tetragonal CuHfSi$_2$ [P4/nmm] by r2SCAN + Boltzmann transport with electron-phonon scattering (remark: this method missed its lab check) -> phonon-limited electrical resistivity along a at 295 K 17.2 μΩ cm, ρ$_c$(295 K), phonon-limited 30.1 μΩ cm, phonon-limited resistivity 3/Tr(σ) at 295 K 20.0 μΩ cm, λ$_{mfp}$ at 295 K, from ρλ/ρ$_e$-ph 7.26 nm
2-atom Ru cluster on the bare m-ZrO$_2$($\bar{1}$11) surface, most stable cluster geometry obtained, surface reaction not included by r2SCAN+rVV10 (remark: this method missed its lab check) -> E$_f$/atom, referenced to the bulk metal 3.24 eV, average binding energy per atom of the supported cluster, free-atom reference (positive = bound) 3.43 eV
the gas-phase oxidative addition Pt(acac)2 + H2 → PtH2(acac)2, acac: acetylacetonate by r2SCAN-D4//ωB97X-D3(BJ) (remark: the same calculation in ωB97M-V missed its lab check on transition metals' reaction enthalpies) -> enthalpy change from reactants to products at 298 K -10.1 kJ mol⁻¹
cubic molybdenum (Mo) [Im$\bar{3}$m], [$\bar{1}$$\bar{1}$1] shear on (112) at fixed hydrostatic p = 8 GPa, other σ$_{ij}$ relaxed, σ and ε taken with respect to the unsheared state at p by RPBE -> shear stress based on instantaneous area at a shear strain γ of 1.4% 1.94 GPa, shear stress based on instantaneous area at a shear strain γ of 3.5% 4.79 GPa, shear stress based on instantaneous area at a shear strain γ of 7% 9.07 GPa, shear stress based on instantaneous area at a shear strain γ of 10.5% 12.8 GPa, shear stress based on instantaneous area at a shear strain γ of 14% 15.1 GPa, shear stress based on instantaneous area at a shear strain γ of 17.5% 16.1 GPa
atomic O adsorbed on bare Ni(100), coverage 1.04 per nm² by rev-vdW-DF2 (remark: the same calculation in r2SCAN+rVV10 missed its lab check) -> adsorption energy, negative when adsorption is favourable -5.87 eV, adsorption energy per half O$_2$ molecule consumed, free O$_2$ as reference -2.78 eV
a-InGaZnO$_4$ obtained at a quenching rate of 270 K ps⁻¹, Zn atom (bonded to 4 O; to 5 O without the defect; 3.04 Å from the defect) at an O vacancy holding two H (charge 0; as two H on metals; the missing O was bonded to 1 In, 1 Ga and 2 Zn; nearest metals Ga at 1.9 Å, Zn at 2.1 Å, Zn at 3.1 Å, In at 3.3 Å and In at 3.4 Å) by r²SCAN (remark: such values missed their lab check; a learned potential made the glass; includes a lasting rearrangement of the glass) -> ⁶⁷Zn NQCC (C_Q) 6.1 MHz, quadrupolar asymmetry parameter η$_Q$ 0.25
alpha-quartz SiO2 [P3221], Ga on Si's site, charge +1, spin 1, about C1 symmetry, nucleus: O with 2 Si at 1.59 to 1.64 Å, 2.48 Å from the atom with the most spin by PBEsol on HSE06 geometries (remark: HSE06, which gave the structure, may spread the hole too far; the sign means little, as η is near 1) -> ¹⁷O quadrupole coupling constant -4.60 MHz
gas-phase dissociation (SiMe2OMe)2O → CH3Si(O)(CH3)OCH3 + SiMe2(OMe), parent molecule: 1,3-dimethoxytetramethyldisiloxane by ωB97M-V//ωB97X-D3(BJ) (remark: not checked against measurements) -> bond dissociation energy at 0 K 6.11 eV